Al(acac) adsorbed on Ru(10-15), acac: acetylacetonate
functional: r2SCAN+rVV10//rev-vdW-DF2
remark: the same calculation in rev-vdW-DF2 missed its lab check
energy of formation from Al(s), CH4(g), H2O(g) and H2(g): 0.90 eV

adsorbed cyclo-CH2CH2CHCHCH2CHCHCH on the (211) surface of rhodium
functional: RPBE//rev-vdW-DF2
remark: the same calculation in rev-vdW-DF2 missed its lab check
formation energy relative to CH4(g) and H2(g): 8.63 eV

Mo(NH3)F3 adsorbed on the Mo/N-terminated (001) surface of β-Mo2N
functional: rev-vdW-DF2
remark: this method missed its lab check
energy of formation from Mo(s), HF(g), NH3(g) and H2(g): -4.44 eV

N on O's site in amorphous In-Zn oxide (In:Zn = 1:3), mean over sites, Fermi level at the conduction band minimum, against ½N2 and ½O2
functional: HSE06 hybrid DFT
remark: a learned potential made the glass; not checked against measurements, and a related check on crystals missed
formation energy in charge state +1: 5.24 eV
formation energy in charge state -1: 3.98 eV

Ni(cyclo[CCHCHCHCH])(NO)/Ni(111)
functional: r2SCAN+rVV10//rev-vdW-DF2
remark: the same calculation in rev-vdW-DF2 missed its lab check; a ligand is bound by another atom than usual
formation energy relative to Ni(s), CH4(g), NH3(g), H2O(g) and H2(g): 7.96 eV

CH2C(CH)N adspecies on the Si termination of TaSi2(10-12)
functional: r2SCAN+rVV10//rev-vdW-DF2
remark: the same calculation in rev-vdW-DF2 missed its lab check
formation energy w.r.t. CH4(g) + NH3(g) + H2(g): 3.28 eV

adsorbed SiCl2CH3 on Si-terminated tetragonal MoSi2(112)
functional: r2SCAN+rVV10//rev-vdW-DF2
remark: the same calculation in rev-vdW-DF2 missed its lab check; some starts fell apart, so it may be short-lived
reaction energy of formation from gaseous CH4, SiH4, HCl and H2: -2.70 eV

Ru(CH3C(O)CC(CH3)O) adsorbed on Ru/Si-terminated CsCl-type RuSi(110)
functional: optB88-vdW//rev-vdW-DF2
remark: the same calculation in rev-vdW-DF2 missed its lab check
energy of formation from Ru(s), CH4(g), H2O(g) and H2(g): 5.84 eV

CHCHCC adspecies on the Al termination of Al3Ti(110)
functional: optB88-vdW//rev-vdW-DF2
remark: the same calculation in rev-vdW-DF2 missed its lab check
formation energy relative to CH4(g) and H2(g): 5.20 eV

oxygen vacancy (V_O) close to the interface between amorphous Al2O3 and amorphous InGaZnO4, layer: amorphous InGaZnO4, distance from interface 2: 3.9 Å, bonded atoms: 3 Ga + 1 Zn, Fermi level: VBM of a-InGaZnO4, reference: O2 molecules
functional: HSE06 hybrid DFT
remark: one site in one model; an unsure charge correction; not checked against measurements
defect formation energy in charge state +1: 1.34 eV

COOH adsorbed on Si-terminated CoSi2(111)
functional: r2SCAN+rVV10//rev-vdW-DF2
remark: the same calculation in rev-vdW-DF2 missed its lab check
formation energy w.r.t. H2O(g) + CH4(g) + H2(g): 1.30 eV

CHCHCHCHC on the Al-terminated (001) surface of θ-phase CuAl2
functional: rev-vdW-DF2
remark: this method missed its lab check
formation energy relative to CH4(g) and H2(g): 5.71 eV

Mo((CH3)3CN)2Cl adsorbed on Mo(110)
functional: optB88-vdW//rev-vdW-DF2
remark: the same calculation in rev-vdW-DF2 missed its lab check; some starts fell apart, so it may be short-lived
formation energy relative to Mo(s), CH4(g), NH3(g), HCl(g) and H2(g): 1.51 eV

interstitial F in amorphous In-Ga-Zn oxide (In:Ga:Zn = 2:1:1), at a site where it rests at charge -1 as a fluoride ion, with F bonded to Ga at 1.99 Å, In at 2.19 Å, Fermi level at the conduction band minimum, against ½F2
functional: HSE06 (relaxed in HSE06)
remark: a learned potential made the glass; not checked against measurements; one site in one model
formation energy in charge state -1: -2.94 eV

interstitially incorporated H2 molecule in underdense amorphous InGaZnO4 (density 5.24 g cm⁻³), averaged over sites adjacent to voids, E_F at the CBM, relative to H2 gas
functional: r2SCAN meta-GGA
remark: a learned potential made the glass; not checked against measurements
ΔE_f of undissociated H2 in the 0 charge state: -0.10 eV

EtCp adsorbed on Ni-terminated δ-Ni2Si(100) (axes b < a < c)
functional: RPBE//rev-vdW-DF2
remark: the same calculation in rev-vdW-DF2 missed its lab check
formation energy relative to CH4(g) and H2(g): 7.61 eV